Computed values

Within rev-vdW-DF2 on r²SCAN+rVV10 geometries, the reaction Ge-S + HBr → Ge-Br + H-S of one molecule with one Ge-S bond in GeS₂ in non-crystalline form (at a typical Ge–S–Ge linkage of 82°, breaking bond 2.27 Å, target Ge bonded to 4 S, leaving S to 2 Ge) (remark: not checked against measurements; a learned potential made the glass) is found to have a reactant complex energy with respect to the isolated molecule and the empty glass of -0.34 eV.
The Au_Si–Feᵢ center in c-silicon (ground-state configuration in each charge state) was studied in DD-r²SCAN (remark: the spin is unsure), where its lowest diagonal component of the elastic dipole tensor in its principal axes, for charge state +1 and a Fermi level at the valence band edge (positive if it swells the crystal) equals -1.0 eV, its intermediate principal component of the defect elastic dipole in charge state +1, Fermi energy at the valence-band maximum, positive for a defect that expands the host equals 2.3 eV and its largest elastic dipole eigenvalue at charge +1, Fermi energy at the valence-band maximum (positive if the lattice expands) equals 12.0 eV.
Within binary-encounter-Bethe (BEB) theory on Hartree-Fock orbitals with an ωB97M-V threshold, gaseous GeCl2(NCMe) (name: (acetonitrile)dichlorogermanium) (remark: this method missed its lab check) is found to have a maximum total EI cross section of 15.9 Å².
An O atom (of a hydroxyl; neighbours In at 2.12 Å (which has 5 O), Zn at 2.17 Å (5 O), In at 2.37 Å (6 O); H at 0.973 Å; 0.97 Å from the defect) at interstitial H (charge +1; as a hydroxyl; nearest metals Ga at 2.6 Å, Zn at 2.7 Å, In at 2.7 Å, In at 3.0 Å and In at 3.0 Å) in a-InGaZnO₄ cooled at a rate of 270 × 10¹² K/s (broadening of 1 eV, energy axis shifted so the ZnO peak matches experiment) was studied in LAK with a full core hole on r²SCAN geometries (remark: not checked against measurements; a learned potential made the glass; includes a lasting rearrangement of the glass), where its O K-edge σ_abs at peak 1 of 3 equals 1.37 Mb, its σ_peak (O K-edge, 2nd of 3 peaks) equals 0.51 Mb and its O K-edge XANES peak cross-section (peak 3 of 3) equals 0.54 Mb.
Within HSE06 ΔSCF on r²SCAN geometries, the Ca_Al–V_O center in corundum (aluminum oxide) (charge -1, atom: Al with 5 O at 1.85 to 2.02 Å, 1.8 Å from the defect) (remark: such values missed their lab check, which had only other elements) is found to have an Al 2p BE shift vs. pristine crystal of -1.25 eV.
The reaction Hf(NMe2)* + 3 F* → Hf vacancy + HfF3(NMe2)(g) at a top Hf atom (originally bonded to 6 F; already out on the surface, 6.3 Å from its lattice site) on fluorinated m-HfO₂(1̄11) with 18.3 F/nm² (for a reconstructed variant of the surface, lateral cell area 1.31 nm²) was studied in ωB97M-V//r²SCAN+rVV10 (remark: not checked against measurements; includes a rearrangement of the surface; the surface has many rebuilt forms, and lower ones may exist; the surface is metastable, as it has a lower form), where its energy required for desorption of the etch product equals 2.96 eV.
the reaction Ir(MeCp)(chd)* → Ir(chd)* + (MeCp)* on Ir(111) precovered with 5.6 CO per nm² (1.61 nm² cell, chd: 1,3-cyclohexadiene) was studied in optB88-vdW//rev-vdW-DF2 (remark: the same calculation in rev-vdW-DF2 missed its lab check on clean surfaces' barriers; DFT didn't follow the whole path), where its reverse reaction barrier with respect to separately adsorbed products equals 3.27 eV.
cesium ad-atom on a single freestanding sheet of 2H-phase MoS₂ was studied in r²SCAN+rVV10 with spin–orbit coupling (remark: a shallow level, mostly set by the cell's size; depends on the cell's size; such values missed their lab check), where its ε(+1/0) − Ev equals 1.37 eV, its Ec − ε(+1/0) equals 0.36 eV and its (+1/0) charge transition level relative to the vacuum level equals -4.75 eV.
One impact of a neutral 15 eV Ar atom on O/Mo(110) (2×1), θ = 0.5 ML, threefold-hollow adsorption (incident along the normal, on a line that passes 0.97 Å from Mo 0.1 Å below the top and 1.70 Å from Mo at the top, slab at 0 K, depths below the host's highest atom, negative above it) was studied in r²SCAN molecular dynamics (remark: one trajectory, not a mean), where its projectile depth after 1.3 fs equals -4.01 angstrom, its projectile depth after 8.9 fs equals -3.36 angstrom, its projectile depth after 16.6 fs equals -2.71 angstrom, its projectile depth after 24.4 fs equals -2.06 angstrom, its projectile depth after 33 fs equals -1.43 angstrom and its projectile depth after 37.4 fs equals -1.22 angstrom.
gaseous SeMe(tBu) (name: (tert-butyl)(methyl)selenium) was studied in binary-encounter-Bethe (BEB) theory on G0W0 levels//ωB97X-D3(BJ) (remark: this method missed its lab check), where its maximum total EI cross section equals 19.9 Å².
Within DFT (r2SCAN), an In atom (bonded to 6 O; 3.27 Å from the defect) at interstitial H (charge -1; as a hydroxyl; nearest metals Ga at 2.7 Å, Ga at 2.7 Å, In at 2.8 Å, In at 2.8 Å and Ga at 3.2 Å) in non-crystalline In-Ga oxide of metal composition In:Ga = 3:1 (remark: such values missed their lab check, which had only other elements; a learned potential made the glass; metals trap two of the electrons, and in HSE06 such forms are almost never as stable as charge +1; includes a lasting rearrangement of the glass) is found to have a C_Q (e²qQ/h) of ¹¹⁵In of -163 MHz and a quadrupolar asymmetry parameter ηQ of 0.50.
A neutral Cd atom on Ga's site in clean GaAs (111)A substrate with the (2×2) surface structure (cell cross-section 1.66 nm² parallel to the surface) was studied in RPBE//r²SCAN+rVV10 (remark: r2SCAN+rVV10 missed its lab check), where its energy change on moving the solute from the fifth atomic layer to the top atomic layer (negative if favourable) equals -0.46 eV and its relative energy of the impurity in the third vs. the fifth atomic layer (negative if the third is more stable) equals -0.25 eV.
Nb_Ge in diamond-cubic germanium in Fd3̄m, #227 (neutral charge state, 1 unpaired electron, off-site Nb, resembling a vacancy–interstitial pair, defect concentration 1 × 10²⁰ cm⁻³) was studied in HSE06 (partly with r²SCAN force constants) + T-matrix and Boltzmann transport (remark: the same calculation in r2SCAN missed its lab check; leaves out scattering by the defect's spin or reorientation; rough, as its electronic state depends on the k-points), where its reduction in lattice thermal conductivity at 300 K equals 54 % and its 1/κ_defective − 1/κ_pristine at 300 K equals 18 m K/kW.
Within RPBE on r²SCAN geometries, Cr on Zr's site in ZrN in Fm-3m (rich limits set by the pure elements or spontaneous vacancies, ignoring other compounds) (remark: not checked against measurements) is found to have a solution energy of Cr under Zr-rich conditions, relative to bulk Cr of 2.70 eV and a solution energy of Cr under N-rich conditions, relative to bulk Cr of 0.73 eV.
Within B3LYP-D4/C-PCM with no outer waters, [Au(C₃H₂O₄)₂]⁻ in aqueous solution (square planar, singlet, ligand bound by 4 carboxyl O; ligand, in any protonation state: malonate) is found to have a d(Au–O_carboxyl) of 2.000 angstrom.
An ordered monolayer of the phosphonic acid C11H23O3P (R-PO(OH)2 → RPO3H* + ½ H2, R = undec-10-enyl) on clean aluminum (111) surface was studied in rev-vdW-DF2 (remark: this kind of calculation missed its lab check), where its packing density with the lowest energy per molecule among 3.63, 4.15 and 4.84 equals 3.63 molecules/nm².